First-principles data

formula & symmetry & case & method & result \\
\hline
hexagonal YMoN₂ & No. 194 & (101̄2) face & r²SCAN & E_surf 0.38 J/m² \\
orthorhombic SrCaSi₃ & No. 63 & (010) face & LDA & vacuum work function 2.36 eV \\